First-principles data

Formula  Symmetry  System  Theory  Remark  Result
methylated silica glass (SiCOH) with equal numbers of methyl groups and Si atoms (simulation cell Si22C22O33H66)  -  one CH4 molecule, min.-energy site, 1 cell, d(center–nearest atom) = 2.48 Å in pristine glass, min. contact d(H···H) = 2.23 Å  r2SCAN+rVV10  not checked against measurements; the glass is a bond-switching model  energy of solution from the gas phase (negative if energetically favourable) -0.22 eV; change in zero-point energy on dissolution 0.06 eV
wurtzite AlN(0001) slab between two NiSi2(110) contacts held at equal potential  -  abrupt single-domain model, 8 cation planes across the film, NiSi2 (Fm-3m fluorite) lattice-matched to the film by strain  LDA on r2SCAN+rVV10 geometries  the same calculation in r2SCAN+rVV10 missed its lab check; an electrode reconstructed; includes any change in the interface's bonding  electron barrier change ΔΦn upon polarization switching (away from the electrode minus toward it) -0.57 eV
reaction Mo(N(CH3)2)* → Mo* + N(CH3)2* on Mo(110) precovered with 10.7 O per nm²  -  surface cell area 1.12 nm²  RPBE//rev-vdW-DF2  this method puts whole depositions too far uphill; the layer rearranges into a higher form than its reference, and a lower one may exist; the layer has a lower arrangement that the search missed  surface reaction energy ΔE, each adsorbate in its own cell 0.34 eV
initially bare Ni(100), after adsorbing 1.0 S per nm²  -  reaction S(g) → S(surface), 0.96 nm² cell  r2SCAN+rVV10  this method missed its lab check  average ΔE of reaction over the coverage range from zero to the present coverage -6.19 eV
rutile TiO2 with 1 Ge for Ti in 8 formula units  -  (110) film clamped to the lattice of SnO2, space group P1, the ideal rutile cell's axes a ≤ b  PBEsol  not checked against measurements; for one orientation of the dopants; the cell is polar, so this may be a frozen ferroelectric's response; undoped rutile TiO2 comes out much too soft; includes local shifts around the defects  ionic dipole moment per unit volume from formal charges 21.7 μC cm⁻²
isolated system of one neutral phosphorus atom and one neutral silver atom  -  lowest electronic state found, head-on collision, vs. center-of-mass energy  scalar-relativistic LDA  not checked against measurements  distance of closest approach at 1000 eV 0.544 angstrom; distance of closest approach at 3000 eV 0.3716 angstrom
one Pd atom on a free-standing 1H-MoSe2 monolayer with a top-bottom Se vacancy pair at the closest possible separation  -  -  rev-vdW-DF2 on r2SCAN+rVV10 geometries  not checked against measurements  barrier to cross the sheet from its landing position 2.50 eV
HfCp2Cl2 adsorbed on Si(100)-(2×1), with one Cl on each dimer atom  -  molecular adsorption, coverage 0.85 nm⁻²  HSE06-D3//r2SCAN+rVV10  not checked against measurements  Ead (negative values indicate attraction to the surface) -0.63 eV
gas-phase reaction MoOF4 + Si(NH2)3 → MoF4 + Si(O)(NH2)3  -  second reactant: a molecular model of a K centre, which is a threefold Si with an unpaired electron; surface modeled: silicon nitride  r2SCAN-D4 on a saddle from the learned potential OrbMol-v2  not checked against measurements; DFT didn't confirm this saddle  transition-state electronic energy relative to the separated reactants (doublet path, step 2 of 2) 136.5 kJ/mol
oxygen-deficient Al-doped rutile TiO2 (2 Ti-site Al and 1 O vacancy in 8 f.u.)  -  lowest arrangement found, (110) film strained 50% of the way to the lattice of IrO2, space group Cm, the ideal rutile cell's axes a ≤ b, single domain at 0 K and fixed strain  r2SCAN+rVV10 with PBEsol's Born charges and ε∞  this method missed its lab check; undoped rutile TiO2 comes out much too soft  mean static relative permittivity 50.7; out-of-plane ε(0) 32.7; static dielectric tensor component εaa 32.6; static εr along b 32.6; c-axis static κ 87.0
the gas-phase reaction GaH2Et → GaH2 + Et  -  -  a collision-limit estimate on ωB97M-V//PBE0-D3(BJ)  not checked against measurements  log10 of the upper limit to the high-pressure-limit rate constant (s⁻¹) at 200 °C -13.8; log10 of the upper limit to the high-pressure-limit rate constant (s⁻¹) at 300 °C -8.2; log10 of the upper limit to the high-pressure-limit rate constant (s⁻¹) at 400 °C -4.2
bare rutile TiO2(110)  -  ordered monolayer of the thiol C8H18S (R-SH → RS* + H*, R = octyl, H* on a surface anion), 2.61 molecules per nm², 1 per cell  r2SCAN+rVV10 on rev-vdW-DF2 geometries  not checked against measurements; sensitive to the slab's thickness  ΔE_rxn per molecule (vs uncoated surface + gas, negative if favourable) -1.57 eV
HCHO adsorbed on amorphous Al2O3 with 7.2 OH per nm²  -  coverage 0.90 per nm², reacted: CH3O2 (with OH from the surface, on Al)  rev-vdW-DF2//r2SCAN+rVV10  not checked against measurements; one small patch, and a learned potential made the glass; the surface is metastable, as it has a lower form; other products may be lower  E_ads for reactive adsorption from the gas phase (negative if exothermic) -0.95 eV
polar orthorhombic (Pca21) HfO2 with Y on 6.25% of the cation sites, Si on 3.12% of the cation sites and compensating vacancies on 1.56% of the O sites  -  stress-free, one quasi-random Hf29Y2SiO63 cell  r2SCAN  not checked against measurements  average high-frequency dielectric constant ε∞ 4.59
free-standing (001) slab of polar orthorhombic (Pca21) HfO2 with 6 cation layers  -  polar axis c, 1×2 cell, with 2 × (OH⁻ added on the positive face and H⁺ added on the negative face), doped with 1 Ta for Hf and 1 N for O per 52 Å² cell, dopants in the middle layers  one-shot HSE06 on r2SCAN+rVV10 orbitals and geometries  not checked against measurements  solution energy (taking up monoclinic TaON and giving off monoclinic HfO2) 0.528 eV per Ta
(-111) face of bare monoclinic ZrO2  -  ordered monolayer of the carboxylic acid C19H38O2 (R-COOH → RCOO* + H*, R = octadecyl, H* on a surface anion), 4.51 × 10¹⁴ molecules/cm², 2 per cell  rev-vdW-DF2  this kind of calculation missed its lab check; such changes were mostly too negative  surface-dipole contribution to the work function change on coating (vacuum-level step, no band bending) -1.33 eV
non-crystalline In-Zn oxide of metal composition In:Zn = 1:2  -  Zn atom (neighbours O at 1.90, 1.91, 1.99 and 2.06 Å; nearest metal Zn at 2.87 Å; 4.37 Å from the defect) at an O vacancy (charge +1; the missing O was bonded to 1 In and 2 Zn; nearest metals Zn at 1.9 Å, In at 2.0 Å, Zn at 2.9 Å, Zn at 3.3 Å and Zn at 3.4 Å)  LAK on r2SCAN geometries  a learned potential made the glass; it may ionize in a larger cell; this form is never the stable one in HSE06  l = 0 component of the spin population in the atom's PAW augmentation sphere 0.003 electrons; p-electron spin moment of the atom within its PAW sphere 0.003 electrons; d component of the site-projected spin magnetisation (PAW sphere) 0.003 electrons
β-Si3N4 (0001), clean surface  -  etch step *NH2 + *NH → *N + NH3(g) (NH3 forming from NH2 and a neighbouring NH; once the site has reacted with 3 HF), 1.50 nm² surface cell  transition-state theory on r2SCAN+rVV10  not checked against measurements; the initial surface may have a lower form; the products lie above the transition state; the surface is metastable, as it has a lower form  log10 of the first-order rate constant k (s⁻¹) for crossing the barrier at 25 °C -2.5; log10 of the first-order rate constant k (s⁻¹) for crossing the barrier at 250 °C 4.3; log10 of the first-order rate constant k (s⁻¹) for crossing the barrier at 600 °C 8.0
gas-phase ion-pair formation e⁻ + RhCp(C4H6) → RhCp⁻ + 1,3-C4H6⁺ + e⁻  -  ligand: butadiene  ωB97M-V//ωB97X-D3(BJ)  not checked against measurements  0 K thermochemical threshold energy 11.31 eV
In-Ga-Zn oxide (amorphous, 2:1:3 metal atomic ratio)  -  Zn atom (bonded to 5 O; 3.05 Å from the defect) at interstitial H (charge -1; as H on metal; nearest metals Zn at 1.6 Å, Zn at 1.9 Å, Zn at 2.8 Å, Zn at 3.0 Å and In at 3.1 Å)  r2SCAN  such values missed their lab check; a learned potential made the glass; the structure isn't a minimum in HSE06; usually not the lowest form at this charge; the sign means little, as η is near 1  ⁶⁷Zn quadrupolar coupling constant C_Q 33.4 MHz; electric field gradient asymmetry parameter 0.91
unsupported 6-cation-layer HfO2 (100) slab cleaved from the antipolar Pbca phase  -  indexed with a = 10.0 Å, b = 5.2 Å, c = 5.0 Å, 2 × (O → NH) per 26 Å² on each surface  r2SCAN+rVV10  not checked against measurements  mean cation Bader charge QB in cation layer 1 from the surface, averaged over the upper and lower faces 2.50 e; mean cation Bader charge QB in cation layer 2 from the surface, averaged over the upper and lower faces 2.61 e; mean cation Bader charge QB in cation layer 3 from the surface, averaged over the upper and lower faces 2.66 e
reduced-density amorphous InGaZnO4 (ρ = 4.75 g cm⁻³)  -  O atom (bonded to 2 In, 1 Ga and 1 Zn; 3.90 Å from the defect) at interstitial H (charge -1; as H on metal; nearest metals In at 1.8 Å, Ga at 2.8 Å, In at 3.1 Å, In at 3.1 Å and Zn at 3.2 Å)  r2SCAN  such values missed their lab check; a learned potential made the glass; usually not the lowest form at this charge  ¹⁷O quadrupolar coupling constant C_Q -2.31 MHz; electric field gradient asymmetry parameter 0.83
scission of surface-bound CHC(C)O into surface-bound CCO and CH on Cu(111)  -  -  harmonic transition-state theory on RPBE//rev-vdW-DF2  a lower path, on which other bonds change too, may exist  200 °C forward rate constant, log10(k/s⁻¹) 7.8; 300 °C forward rate constant, log10(k/s⁻¹) 8.8; 400 °C forward rate constant, log10(k/s⁻¹) 9.5; log10(k_rev/s⁻¹) at 300 °C, per site at unit coverages 0.4
bare Ru(0001)  -  tetrakis(dimethylamido)titanium adsorbed, 1.01 nm² cell  transition-state theory on r2SCAN+rVV10  crowded by its periodic images  Arrhenius Ea for molecular desorption at 250 °C 3.72 eV; base-10 logarithm of the Arrhenius A factor for non-dissociative desorption in s⁻¹ at 250 °C 23.8; log10 of the rate coefficient for molecular desorption in s⁻¹ at 150 °C -20.6; log10 of the rate coefficient for molecular desorption in s⁻¹ at 250 °C -12.1; log10 of the rate coefficient for molecular desorption in s⁻¹ at 350 °C -6.3; log10 of the rate coefficient for molecular desorption in s⁻¹ at 450 °C -2.2
polar orthorhombic (Pca21) Hf0.5Zr0.5O2 with Ti on 6.25% of the cation sites  -  (111) film at -2% biaxial strain, one quasi-random Hf15Zr15Ti2O64 cell  PBEsol  not checked against measurements  unit-cell edge length a 5.185 angstrom; cell length b 4.979 angstrom; c 5.008 angstrom
3C-carborundum  F-43m  B_Si center, 3C polytype, charge 0, spin 1/2, about C3v symmetry, nucleus: C with 4 Si at 1.89 to 1.90 Å, 2.96 Å from the atom with the most spin, mean of 3 alike  DD-PBE0 on HSE06 geometries  -  isotropic HFCC for ¹³C 12.9 MHz; ¹³C anisotropic hyperfine parameter b (A∥ = a + 2b) 4.98 MHz; net spin within the atom's Voronoi cell 0.045 electrons
H-atom loss on electron ionization of gaseous CH2I2 (products: CHI2⁺ + H + 2 e⁻)  -  -  ωB97M-V//ωB97X-D3(BJ)  -  0 K thermochemical threshold energy 11.92 eV
the gas-phase dissociative ionization e⁻ + MoO2Br2 → MoO2Br + Br⁺ + 2 e⁻  -  -  PBE0-D3(BJ)//ωB97X-D3(BJ)  not checked against measurements  0 K thermochemical threshold energy 15.36 eV
Ru on Pd's site in amorphous Pd80Si20  -  mean over sites  PBEsol on r2SCAN geometries  not checked against measurements; a learned potential made the glass; some hops don't start from their lowest state; some hops differ from the host atom's; only 2 sites gave a value; sites were chosen for an easy hop of the host's atom  binding energy with an adjacent palladium vacancy, positive when binding is favorable -0.17 eV
silicon-substituted P21/c HfO2 (12.5% of cation sites) with the dopants filling adjacent cation planes in turn, the planes stacked along the polar phase's b axis  -  Hf28Si4O64 periodic cell, no epitaxial constraint, relaxed lattice  r2SCAN+rVV10  the monoclinic phase is strongly distorted  monoclinic angle 98.2 degrees; crystal volume per cation-sublattice site 33.40 Å³
S at the Cu(111)/C-terminated 3C-SiC(-1-1-1) coincidence interface  -  one solute per 0.72 nm² of interface, lattice-matched at 13:9 surface cells with a 13.9° twist, mismatch strain of -1.4% and -1.4% taken up by SiC  PBEsol  the same calculation in r2SCAN missed its lab check; an idealized interface, with no sites tried inside the SiC; includes a transfer of charge that parted faces wouldn't have  Rice-Wang change in cleavage work per impurity atom (negative when embrittling), impurity left on the SiC side of the cleaved interface -1.11 eV
acac transfer from adsorbed Al(acac)Cl2 to the Al/Ni-terminated NiAl(110) surface to leave adsorbed AlCl2  -  acac: acetylacetonate  optB88-vdW//rev-vdW-DF2  the same calculation in rev-vdW-DF2 missed its lab check  transition-state energy relative to the adsorbed reactant 0.72 eV; saddle-point energy with respect to the gaseous reactant -0.40 eV